conversion of adsorbed TiCl2 and adsorbed hydrogen into adsorbed TiCl and adsorbed HCl on Si/Ti-terminated Ti5Si3(0001) | r2SCAN+rVV10//rev-vdW-DF2 (remark: this method puts whole depositions too far uphill; run without spin, with rev-vdW-DF2's change with spin added; the program warned about an electronic state) | reaction energy (each species adsorbed separately) 3.38 eV
zinc oxide (ZnO), complex of a copper dopant on a zinc site and a sodium dopant on a zinc site (Cu(Zn)–Na(Zn)), charge -1, Cs symmetry, atom: the defect's Na, with 4 O as neighbours | r2SCAN | on-site force constant (stiffest axis, with all other atoms held) 6.71 eV/Å² | on-site force constant (middle axis, with all other atoms held) 6.49 eV/Å² | on-site force constant (softest axis, with all other atoms held) 6.27 eV/Å²
a shorted capacitor of wurtzite GaN (0001) between SrO-ended SrVO3(001) electrodes, 8 cation planes thick, cubic perovskite SrVO3 strained to fit the film, abrupt single-domain model | r2SCAN+rVV10 (remark: not checked against measurements; an electrode reconstructed; sensitive to spin; carriers spilled into the film in r2SCAN+rVV10, so barriers and fields reflect a pinned band edge, not the interface) | electric displacement field in the film's middle 116.8 μC/cm²
gaseous Mg(EtCp)F, name: (ethylcyclopentadienyl)fluoromagnesium | ωB97X-D3(BJ) | shortest Mg-C distance (center to ligand) 2.283 Å | longest Mg-C distance (center to ligand) 2.298 Å | Mg-F distance 1.766 Å | EtCp-Mg-F angle 178 degrees